crystal; symmetry; case; method; remark; result
a shorted capacitor of wurtzite Zn0.67Mg0.33O (0001) between Ta(110) electrodes; -; 8 cation planes thick, ordered alloy with zigzag chains of the rarer cation, bcc Ta strained to fit the film, single domain, planes counted from the interface that the polarization points away from; r2SCAN+rVV10; "not checked against measurements; an interface reacted"; "layer-resolved out-of-plane cation–anion polar shift (cation layer 1) 1.24 Å; layer-resolved out-of-plane cation–anion polar shift (cation layer 2) 0.62 Å; layer-resolved out-of-plane cation–anion polar shift (cation layer 3) 0.61 Å; layer-resolved out-of-plane cation–anion polar shift (cation layer 4) 0.61 Å; layer-resolved out-of-plane cation–anion polar shift (cation layer 5) 0.61 Å; layer-resolved out-of-plane cation–anion polar shift (cation layer 6) 0.60 Å"
(0001) face of bare cobalt; -; ordered monolayer of the thiol C6H5F9S (R-SH → RS* + ½ H2, R = 1H,1H,2H,2H-perfluorohexyl), 3.17 molecules per nm², 1 per cell; rev-vdW-DF2; "not checked against measurements; uncertain by about 0.2 μB"; adsorption-induced change in the spin magnetic moment of the ferromagnetic slab -0.7 μB per molecule
4H-silicon carbide; -; H–S defect pair (Hᵢ–S_C), 4H polytype, charge +1, on the C site with 4 Si at 1.89 Å, atom: S with 4 Si at 2.17 to 2.34 Å, part of the defect; r²SCAN; -; ground-state partial charge on sulfur from Bader analysis -1.57 e
decomposition of Si₂H₆* to SiH₃SiH₂* + H* over Ni/Si-terminated NiSi(111) in the presence of coadsorbed CH₂CHCH₂ (1.7 nm⁻²); -; 1.16 nm² cell; r2SCAN+rVV10//rev-vdW-DF2; "the same calculation in rev-vdW-DF2 missed its lab check on clean surfaces' barriers; it binds differently on the clean surface; the clean surface's value is doubtful; the top lies below the separated reactants or products"; ETS(covered) − ETS(clean), both relative to the gas phase 0.14 eV
a Ge dangling bond (backed by two Si and one Ge) with N in place of the Ge near the interface of SiO2 on relaxed Si0.5Ge0.5(001); -; 0.9 Å into the Si0.5Ge0.5 from interface 1; HSE; "one site in one model; shallow levels aren't counted"; charge state with the lowest formation energy at every Fermi level in the Si₀.₅Ge₀.₅ gap 0.00 e
beta-Ga2O3; C2/m; F on O's site next to Li on Ga's site, charge +2, spin 3/2, on the Ga site with 4 O at a mean 1.84 Å and the O site with 4 Ga at a mean 2.01 Å, about Cs symmetry, nucleus: Ga with 6 O at 1.93 to 2.06 Å, 2.02 Å from the atom with the most spin, mean of 2 alike; PBEsol on HSE06 geometries; the ground state is unsure; "nuclear quadrupole coupling constant (NQCC) of gallium-69 10.9 MHz; net spin within the atom's Voronoi cell -0.007 electrons"
α-cristobalite SiO₂(101) slab bearing 4.9 single silanols (≡Si-OH) per square nanometer of surface; -; "band of the antisymmetric C-H stretch of CH3 bonded to N (the lower in wavenumber of 2 such; 7 modes per cell) at the reacting site after the step Mg-O-H* + Hf(NMe2)4 → Mg-O-Hf(NMe2)3* + HNMe2 (earlier: MgCp2 binds at O-H and loses Cp as CpH, then H2O replaces the grafted group's Cp with OH, releasing CpH), 1.6 nm² cell"; r2SCAN+rVV10; "such values missed their lab check in r2SCAN+rVV10; the product may have lower forms"; "min. harmonic freq. in the band 2971 1/cm; highest harmonic normal-mode frequency within the band 3007 1/cm; ω_harm for an E-field along the surface normal 2988 1/cm; harmonic wavenumber for an electric field parallel to the surface 2983 1/cm"
monoclinic zirconium dioxide; No. 14; Ti–Hf defect pair (Ti_Zr–Hf_Zr), charge 0, atom: Hf with 7 O at 2.06 to 2.24 Å, part of the defect; r2SCAN ΔSCF; "such values missed their lab check, which had only other elements; the frozen core may make Hf's shifts 10 to 20% too large"; "ΔEB(Hf 4f) relative to Hf_Zr (q = 0) -0.05 eV; initial-state Hf 4f binding-energy shift with respect to the Hf_Zr defect with charge 0 -0.04 eV; final-state contribution to the Hf 4f core-level shift relative to Hf on the Zr site in charge state 0 -0.01 eV"
monoclinic HfO2; P21/c; S on O's site next to interstitial H, on the O site with 3 Hf neighbours at a mean 2.08 Å, net spin 1 μB at charge 0 and 0 μB at charge -1; r²SCAN; "one charge is never the lowest (negative U); such values missed their lab check"; "Franck–Condon energy EFC in final charge state 0, from the ground-state geometry of initial charge state -1 1.33 eV; Huang–Rhys factor for lattice relaxation after the charge-state change -1 → 0, evaluated in charge state 0 46; effective vibrational energy ħΩ of the charge 0 state along the 0/-1 configuration coordinate 24 meV; Franck–Condon energy EFC in final charge state -1, from the ground-state geometry of initial charge state 0 1.78 eV; Huang–Rhys factor for lattice relaxation after the charge-state change 0 → -1, evaluated in charge state -1 56; effective vibrational energy ħΩ of the charge -1 state along the 0/-1 configuration coordinate 28 meV"
Zr3Al; Pm-3m; antisite disorder, long-range order parameter 0.00, where 1 is ordered and 0 random; GGA-PBEsol; a cell changed shape, which a film might not allow; "D_calc 6.04 g/cm³; relative volume difference from the pristine crystal with the same number of sites (uncertain by 0.5 percentage points or more) 1.8 %"
theta-aluminum oxide; -; diffusion of Al-site Ca via Al vacancies, path: the lowest for long-range travel along one line, charge -4; HSE; "depends on the cell's size; a rival form or path lies close; not checked against measurements"; "lowest principal value of the elastic dipole difference, saddle point minus orientation-averaged ground state (positive = expansive) -5.1 eV; second-largest eigenvalue of the migration dipole tensor P_sad − ⟨Pgs⟩, ground state averaged over its orientations, positive sign for dilation 11.3 eV; max. principal value of the migration dipole tensor, transition state minus orientational average of the ground state (> 0 for expansion) 32.6 eV"
amorphous mixed oxide of indium, gallium and zinc in the atomic proportions 5:1:6; -; "O atom (bonded to 2 In and 2 Zn; 2.96 Å from the defect) at interstitial H (charge -1; as a hydroxyl; nearest metals Zn at 2.4 Å, Zn at 2.4 Å, Zn at 2.4 Å, Ga at 2.6 Å and In at 2.7 Å)"; LAK on r2SCAN geometries; "such values missed their lab check; a learned potential made the glass; it may ionize in a larger cell; metals trap two of the electrons, and in HSE06 such forms are almost never as stable as charge +1; includes a lasting rearrangement of the glass; the sign means little, as η is near 1"; ¹⁷O quadrupolar coupling constant C_Q 2.22 MHz
fragmentation of surface-bound SiH₃SiH₂ into SiH₃ and SiH₂ adsorbates on Si-terminated Mo₃Si(110) after preadsorption of 4.4 × 10¹⁴ Cl atoms/cm²; -; 1.35 nm² cell; RPBE//rev-vdW-DF2; -; "activation barrier for the back reaction starting from separately adsorbed products 0.78 eV; ETS(covered) − ETS(clean), both relative to the gas phase -0.09 eV"
gallium(III) nitride; No. 186; O substituting for N at an undissociated basal screw dislocation, Burgers vector 1/3⟨11-20⟩, line along ⟨11-20⟩, core structure: shuffle set, in the middle of a six-membered ring, one defect per 12.7 Å of line; HSE06 on r2SCAN geometries; not checked against measurements; "most stable charge state at the dislocation core with the Fermi level at mid-gap 1 e; lowest-formation-energy charge state in the bulk crystal, EF at midgap 1 e"
single Pt atom adsorbed at an A-type, square-microfaceted step of Pd(111); -; -; r2SCAN+rVV10; "this method missed its lab check on metal adatoms; the adatom is metastable, as it's lower once it enters or rearranges the surface; the slab's magnetism may be an artefact"; adsorption energy of the adatom attached to the step from the lower terrace, free-atom reference (negative = bound) -5.435 eV
initially bare Au(111), after adsorbing 10.3 O per nm²; -; 0.87 nm² cell; r2SCAN+rVV10; a rebuilt layer, which a real surface needn't reach; number of back bonds broken in the simulation cell 34
amorphous In-Ga oxide (In:Ga = 1:2); -; "Ga atom (bonded to 4 O; 3.84 Å from the defect) at an O vacancy (charge 0; the missing O was bonded to 3 Ga; nearest metals Ga at 1.5 Å, In at 2.2 Å, Ga at 2.8 Å, Ga at 2.9 Å and Ga at 3.4 Å)"; r²SCAN; "such values missed their lab check; a learned potential made the glass"; "⁷¹Ga quadrupolar coupling constant C_Q 17.1 MHz; quadrupolar asymmetry 0.69"
B4 zinc(II) oxide; -; P-on-O substitution, net spin 0 μB at charge +7 and 1 μB at charge +6; r2SCAN + one-dimensional multiphonon theory with HSE06 coupling; "it has rearranged away from the named sites; the same atoms are lower as another defect; an unsure charge correction; one vibration describes it poorly; one charge would lose its carrier to a band; from an extrapolated curve; other routes probably dominate; such values missed their lab check badly, and real capture can be far faster"; electron-capture cross section of the +7 charge state at 300 K, direct multiphonon process 4e-15 cm²
cobalt aluminide; No. 221; under a constant hydrostatic tension of 2 GPa, in shear on (110) along [001], other stresses relaxed, stress and strain counted from the hydrostatic state; RPBE; -; "τ_true(γ = 1.4%) 1.83 GPa; τ_true(γ = 3.5%) 4.51 GPa; τ_true(γ = 7%) 8.69 GPa; τ_true(γ = 10.5%) 12.3 GPa; τ_true(γ = 14%) 15.2 GPa; τ_true(γ = 17.5%) 17.3 GPa"
ordered Ga₀.₅Al₀.₅Sb; No. 115; Sn-on-Ga substitution, an ordered alloy; HSE; -; "nearest-neighbor Sn-Sb distance (charge state +1) 2.79 Å; Δr(Sn) from the lattice site, q = +1 0.01 Å"
InAl3P4; P-43m; Sb on In's site, an ordered alloy; DD-RSH-CAM; -; "nearest-neighbor Sb-P distance (charge state +2) 2.50 Å; Δr(Sb) from the lattice site, q = +2 0.01 Å; nearest-neighbor Sb-P distance (charge state +1) 2.57 Å; Δr(Sb) from the lattice site, q = +1 0.01 Å; nearest-neighbor Sb-P distance (charge state 0) 2.64 Å; Δr(Sb) from the lattice site, q = 0 0.01 Å"
amorphous Si₄₀O₇₀ (SiOₓ, x = 1.75); -; one N2 molecule, at one cell's lowest site, centred 3.4 Å from the nearest atom of the undisturbed glass, closest contact N to O 3.31 Å; rev-vdW-DF2 on r2SCAN+rVV10 geometries; "not checked against measurements; the glass is a bond-switching model"; solution energy E_sol (gas-phase reference, negative = bound) -0.30 eV
reaction SiH3CH3* → CH3* + SiH3* on Si-terminated MnP-type RhSi(011) (axes b < a < c) precovered with 4.4 CH2CHCH2 per nm²; -; 1.58 nm² cell; r2SCAN+rVV10//rev-vdW-DF2; "the same calculation in rev-vdW-DF2 missed its lab check on clean surfaces' barriers; the layer rearranges into a higher form than its reference, and a lower one may exist; the barrier may be too high, as the path starts above the reactants' lowest state"; activation barrier for the back reaction starting from separately adsorbed products 4.64 eV
gaseous V(NEtMe)3; -; name: tris(ethylmethylamido)vanadium; G0W0@ωB97X-D3(BJ)//ωB97X-D3(BJ); not checked against measurements; "binding energy of occupied level 1, counted from the highest, with levels of like energy grouped 7.3 eV; binding energy of occupied level 2, counted from the highest, with levels of like energy grouped 7.4 eV; binding energy of occupied level 3, counted from the highest, with levels of like energy grouped 7.6 eV; binding energy of occupied level 4, counted from the highest, with levels of like energy grouped 7.6 eV; binding energy of occupied level 5, counted from the highest, with levels of like energy grouped 8.0 eV; binding energy of occupied level 6, counted from the highest, with levels of like energy grouped 8.4 eV"